DFT results

triclinic EuMg<sub>3</sub>(BF<sub>4</sub>)<sub>8</sub> (space group #2), element: Eu by r2SCAN+rVV10 → field gradient Vzz at Eu -13.30 10²¹ V/m², asymmetry η of the gradient at Eu 0.99, quadrupole coupling of ¹⁵¹Eu 290.5 MHz, frequency of ¹⁵¹Eu's highest NQR line 77 MHz